Computed values

Sb_{Al} (site 1 of 2) in D022 Al3Nb [I4/mmm, no. 139] (1 in 27) was studied in DFT-r2SCAN, where its a-axis lattice constant equals 3.851 Å, its lattice parameter c equals 8.621 Å, its average distance from the impurity site to the 12 nearest atoms equals 2.880 Å and its ΔV_atom/V_atom equals 1.394 %.
A two-dimensional (2D) nanosheet of S3SeSnZr [Pmn21, no. 31] (1 layer) was studied in rVV10 (remark: doubtful: the gap is so narrow that the bands may be crossed or inverted), where its theoretical band gap equals 0.09 eV.
Within DFT-PBEsol, the (11-20) surface of Ti2ZrMoC4 [R3m] (7.8 Å film) is found to have a surface energy per unit area of 3.33 J/m2.
Within DFT-PBEsol, W_{Ti} in ordered Hf0.5Ti0.5CuGe2 [P4mm, no. 99] (1 in 4) is found to have a DOS within ~0.4 eV of EF of 0.316 states/eV per atom.
Pt_{Al} in 2H delafossite AgAlO2 (1 in 8) was studied in DFT-PBEsol, where its theoretical widest DOS gap near the Fermi level EF equals 1.094 eV and its theoretical highest occupied to lowest unoccupied eigenvalue gap equals 0.000 eV. Measurements on undoped AgAlO2 (orthorhombic β, Pna21) find a band gap of 2.95 eV.
The (10-10) facet of intermetallic ThIrAl [P-62m, no. 189] (12.3 Å film) was studied in DFT-HSE06 (remark: doubtful: it includes the strain energy of another functional's geometry), where its surface energy per unit area equals 1.64 J/m2.
Within GAM, SrZn3Sb3 [R-3] (remark: doubtful) is found to have a DOS within ~0.4 eV of EF of 0.393 states/eV per atom.
Within DFT-r2SCAN, AlIn2MnS8Zn2 [C2/m, no. 12] is found to have a ΔEf of -0.92 eV/atom.
A neutral Ag vacancy in NaAg2PS4 [I-42m] (32-atom cell) was studied in DFT-HSE06, where its theoretical widest DOS gap near the Fermi level EF equals 2.808 eV and its theoretical highest occupied to lowest unoccupied eigenvalue gap equals 0.000 eV.
Ag substituting for In in Rh2InSi [P4/mmm] (1 in 8) was studied in DFT-r2SCAN, where its DOS within ~0.4 eV of EF equals 0.277 states/eV per atom.
intermetallic IrRh3Co4Al8 [P4/mmm, no. 123] was studied in MACE-MPA-0 (machine-learned potential), where its volume per atom equals 12.7 Å³ per atom.
Within DFT-HSE06, the (100) facet of calcium aluminum telluride CaAl2Te4 [P4/nbm, no. 125] (4.0 Å film) is found to have a surface energy per unit area of 0.17 J/m2.
Within rMS-RPBEl, B18SbY8 [C2/c, no. 15] (far pair) is found to have a DOS within ~0.4 eV of EF of 0.263 states/eV per atom.
The (010) facet of vanadium carbide V3C [Pnma, no. 62] (13.1 Å film) was studied in DFT-r2SCAN, where its surface energy per unit area equals 3.24 J/m2.
Ba2MgO6Se [Fm-3m, no. 225] was studied in DFT-HSE06, where its volume per atom equals 12.5 Å³ per atom.
A (110) film of MgZrAg (about 12 Å thick (on the ordered crystal's own axes), with Cu for the outermost Ag) was studied in DFT-r2SCAN, where its DOS within ~0.2 eV of EF equals 0.538 states/eV per atom, its DOS spin polarization near EF equals -9.57 % and its largest local spin magnetic moment μ_spin equals 0.497 μ_B.